r²SCAN predicts that In2Ga9Sn (P4/mmm) has a formation energy of 0.16 eV/atom.